DFT results

With r2SCAN meta-GGA, we obtain for monoclinic NiPtSb [P2<sub>1</sub>/m, monoclinic] a mean Bader basin volume (Ni) of 11.4 Å³, a mean Bader basin volume (Pt) of 19.4 Å³ and a mean Bader basin volume (Sb) of 16.9 Å³.
With r2SCAN meta-GGA, we obtain for TiTa2P [Cmcm] a mean Bader basin volume (Ti) of 11.2 Å³, a mean Bader basin volume (Ta) of 17.8 Å³ and a mean Bader basin volume (P) of 18.0 Å³.
With r2SCAN meta-GGA, we obtain for monoclinic Ag<sub>2</sub>CrV<sub>2</sub>S<sub>6</sub> [C2/m, monoclinic] a mean Bader basin volume (Ag) of 26.2 Å³, a mean Bader basin volume (Cr) of 9.3 Å³, a mean Bader basin volume (V) of 9.1 Å³ and a mean Bader basin volume (S) of 23.2 Å³.
Calculations on monoclinic BaS<sub>4</sub>O<sub>13</sub> [C2/c, monoclinic] with r2SCAN meta-GGA yield a mean Bader basin volume (Ba) of 23.9 Å³, a mean Bader basin volume (S) of 4.1 Å³ and a mean Bader basin volume (O) of 16.6 Å³.
Calculations on CrRh6Ga5 [Cmmm] with r2SCAN meta-GGA yield a mean Bader basin volume (Cr) of 9.9 Å³, a mean Bader basin volume (Rh) of 16.4 Å³ and a mean Bader basin volume (Ga) of 10.9 Å³.
With r2SCAN+rVV10, we obtain for orthorhombic LaPdSb<sub>3</sub> [Pbcm, orthorhombic] a mean Bader basin volume (La) of 22.9 Å³, a mean Bader basin volume (Pd) of 18.9 Å³ and a mean Bader basin volume (Sb) of 29.4 Å³.
Calculations on rhombohedral Ba<sub>3</sub>AgUS<sub>6</sub> [R-3c, rhombohedral] with r2SCAN+rVV10 yield a mean Bader basin volume (Ag) of 22.0 Å³, a mean Bader basin volume (Ba) of 26.7 Å³, a mean Bader basin volume (U) of 17.5 Å³ and a mean Bader basin volume (S) of 29.9 Å³.
Calculations on monoclinic CrAm<sub>2</sub>TaO<sub>6</sub> [C2/m, monoclinic] with r2SCAN+U yield a mean Bader basin volume (Cr) of 7.5 Å³, a mean Bader basin volume (Am) of 18.4 Å³, a mean Bader basin volume (Ta) of 9.0 Å³ and a mean Bader basin volume (O) of 11.5 Å³.